Computed values

According to r²SCAN, BaSb2 in P21/m has a shear modulus of 16 GPa and a Young's modulus of 41 GPa. According to r²SCAN, Li12ZnNb14O42 in P1 has a shear modulus of 66 GPa and a Young's modulus of 167 GPa. At the r2SCAN+rVV10 level, Cs2HgAsI6 in Fm-3m shows a shear modulus of 7 GPa and a Young's modulus of 20 GPa. According to r2SCAN+rVV10, GaSiAs in Imm2 has a shear modulus of 54 GPa and a Young's modulus of 131 GPa. At the r²SCAN level, GaAl₂P₃ in Cc shows a shear modulus of 53 GPa and a Young's modulus of 134 GPa. At the r²SCAN level, titanium digermanide (TiGe₂) in Cmcm shows a shear modulus of 80 GPa and a Young's modulus of 195 GPa. According to r2SCAN+rVV10, In2(CN2)3 in R-3c has a shear modulus of 29 GPa and a Young's modulus of 77 GPa. At the r²SCAN level, brannerite-type magnesium metavanadate shows a shear modulus of 39 GPa and a Young's modulus of 96 GPa.